Computed values

compound; space group; system; theory; remark; result
GeO; P213, cubic; -; HSE06; -; "ρ 5.106 g/cm³; average nearest-neighbour interatomic distance 1.963 Å; unit cell dimension a 4.867 Å; average bond length from Ge to its 3 closest atoms 1.963 Å"
PtPdW; Cmcm, orthorhombic; (100) biaxial strain, ε = +1.2%; PBEsol+DMFT; -; "largest local d moment surviving at long times in the paramagnet 0.019 μ_B; max. d-shell μ_inst 0.799 μ_B; quasi-particle mass in units of the bare band mass 1.014"
NiBiIn4; P4/mmm; -; BEEF-vdW; without LO-TO splitting; highest phonon wavenumber at q = 0 (without LO–TO splitting) 151 cm⁻¹
Sn2Pb2MgSe5; Imm2, orthorhombic; -; MACE-MPA-0 (machine-learned potential); -; heat of formation -0.62 eV atom⁻¹
Al3NiIr2Ti3; P-62m, hexagonal; (0001) biaxial strain, ε = +1.5%; GGA-PBEsol; -; "density of states N(E) averaged over approximately EF ± 0.2 eV 0.459 states/eV per atom; strain energy per atom 6.638 meV atom⁻¹; average of the two in-plane principal stresses (tension taken as positive) 4.659 GPa"
Y2H2TeSe3; Pm, monoclinic; -; LDA; doubtful: it includes the strain energy of another functional's geometry; heat of formation -1.05 eV atom⁻¹
AgIr3Ru2; P4/mmm, tetragonal; -; MACE-MPA-0 (machine-learned potential); -; "second-order elastic constant C44 90.32 GPa; Poisson's ratio (Voigt–Reuss–Hill average) 0.292; longitudinal sound speed in the polycrystalline material 5.021 km/s; polycrystalline transverse sound velocity 2.721 km/s; ΘD (elastic) 368.5 K"
CGeSi8; R3m, rhombohedral; -; r²SCAN; -; "ρ 2.787 g/cm³; average nearest-neighbour interatomic distance 2.226 Å; unit cell dimension a 3.729 Å; unit cell dimension c 45.92 Å; mean distance d_avg of the 4 nearest atoms from the C site 2.147 Å"
Ti2CSi; P63/mmc, hexagonal; (0001) biaxial strain, ε = +1%; LDA; -; density of states N(E) averaged over approximately EF ± 0.2 eV 0.395 states/eV per atom
HgCsF; P4/nmm, tetragonal; -; LMBJ; -; me* 0.27 mₑ
Ti3InN; Pm-3m; -; r²SCAN; -; volume 14.7 Å³ per atom
Mo2NbSiC4; P3m1, trigonal; -; HSE06; -; density of states N(E) averaged over approximately EF ± 0.2 eV 0.099 states/eV per atom
Ir2Zr2Ca; I4/mmm, tetragonal; (001) biaxial strain, ε = -1.5%; GGA-PBEsol; -; volume 21.6 Å³ per atom
SnCr2NiO6; R3, rhombohedral; -; r2SCAN+rVV10; -; highest spin magnetic moment among all atomic sites 2.591 μ_B
BiSbSSe2; P3m1, trigonal; lattice fixed to that of InSbSSe2; GW (G₀W₀@r2SCAN); -; calculated band gap Eg 0.31 eV
Ga3ZnSc3Ge2; P-62m, hexagonal; -; GGA-PBEsol; -; heat of formation -0.60 eV atom⁻¹
LiGaS2; I-42d; -; PET-OMat-S (machine-learned potential); -; lowest Γ-point phonon frequency excluding acoustic modes (imaginary reported as negative) 119.2 cm⁻¹
Ag3RhHf2; P4mm, tetragonal; -; GGA-PBEsol; -; heat of formation -0.28 eV atom⁻¹
ZrNbS3Te; P3m1, trigonal; -; rVV10; -; "ρ 4.822 g/cm³; average nearest-neighbour interatomic distance 2.603 Å; unit cell dimension a 3.635 Å; unit cell dimension c 12.28 Å; mean distance d_avg of the 3 nearest atoms from the Nb site 2.511 Å"
CuHfSc2; P4/mmm, tetragonal; under uniaxial strain of +1% in the [001] direction, other dimensions fixed; GGA-PBEsol; -; "density of states N(E) averaged over approximately EF ± 0.2 eV 1.019 states/eV per atom; ⟨vF⟩ 2.806 10⁵ m/s; strain energy per atom 0.760 meV atom⁻¹; uniaxial normal stress (compression negative) 1.271 GPa"
In2Al3As2Sb3; R3m; -4.5% biaxial strain in the (0001) plane; GGA-PBEsol; without LO-TO splitting; highest phonon wavenumber at q = 0 (without LO–TO splitting) 371 cm⁻¹
Al4GaN5; Immm; -3.6% biaxial strain in the (001) plane; revPBE0+SOC; -; calculated band gap Eg 5.26 eV
ZnPt3Ag2; P4/mmm, tetragonal; -; GGA-PBEsol; -; volume 15.1 Å³ per atom
AlIn4AgSe8; P-42m, tetragonal; -; optB88-vdW; -; volume 28.9 Å³ per atom